Computed values

4H-SiC (P63mc), P on Si's site next to interstitial N, 4H polytype, charge +1, spin 1/2, on the quasi-cubic site of Si, about C1 symmetry, nucleus: C with 4 Si at 1.86 to 1.88 Å, 2.83 Å from the atom with the most spin, mean of 2 alike
functional: DFT-HSE06
principal ¹³C hyperfine coupling constant of smallest magnitude: 10.7 MHz
intermediate-magnitude principal value of the ¹³C hyperfine tensor: 10.9 MHz
principal ¹³C hyperfine coupling constant of largest magnitude: 18.3 MHz
core contribution to A_iso(¹³C): -2.05 MHz